DFT-PBE gives ScInN2 [P4/mmm] a cell parameter a of 3.255 angstrom, a unit cell dimension c of 4.660 angstrom, a ρ of 6.317 g/cm^3, a mean nearest-neighbor separation of 2.302 angstrom and a mean bond length at the In site for 6-fold coordination of 2.311 angstrom. DFT-PBE predicts that a (100) slab of WMoC [I-4m2, No. 119] (4.3 Å thick film) has a mean nearest-neighbor separation of 2.115 angstrom, a vertical distance between the film's topmost and bottommost nuclei of 2.633 angstrom and a minimum interatomic distance of 2.081 angstrom. DFT-PBE predicts that N-site C (next to 3 Hf) in Hf<sub>3</sub>Ge<sub>3</sub>N<sub>8</sub> [R3, No. 146] (x_C = 12.5%) (remark: doubtful: the moment doesn't fit the electron count, so bands are partly filled on this k-mesh) has a net spin magnetization integrated over the cell of 0.587 Bohr magnetons and a largest on-site spin moment of 0.127 Bohr magnetons. DFT-r2SCAN gives a neutral vacancy on the H sublattice (site 2 of 2) in H<sub>4</sub>NF [P6<sub>3</sub>mc, No. 186] (36-atom supercell) a mean outward NN displacement Δr around the defect of 0.610 angstrom and a displacement d<sub>max</sub> of the most displaced host atom of 0.610 angstrom. DFT-PBEsol predicts that Ga4AlAs5 [Cm] (remark: doubtful: it relaxed to a cell whose proportions differ from the given one's by over 8%) has a theoretical minimum direct band gap of 0.565 eV. Experiment gives Al0.2Ga0.8As (alloy, F-43m) a band gap of 1.7 eV (film, host layers of quantum well solar cell). PET-OMat-S (machine-learned potential) predicts that a neutral vacancy on the Mg sublattice (site 3 of 3) in Mg<sub>4</sub>SnSi<sub>3</sub>N<sub>8</sub> [C2, No. 5] (32-atom simulation cell, with respect to the elemental phases) has an energy of formation of 5.9 eV. DFT-PBE gives a (11-20) slab of CdZnS<sub>2</sub> [R3m, No. 160] (8.0 Å thick film) a mean nearest-neighbor separation of 2.359 angstrom, a vertical distance between the film's topmost and bottommost nuclei of 6.642 angstrom and a minimum interatomic distance of 2.283 angstrom. DFT (LDA) predicts that a neutral vacancy on the Zn sublattice (site 3 of 3) in 6H-ZnS [P6<sub>3</sub>mc, No. 186] (in the zinc-rich limit, using a cell of 36 atoms) (remark: doubtful: it includes the strain energy of another functional's geometry) has an energy of formation of 4.2 eV.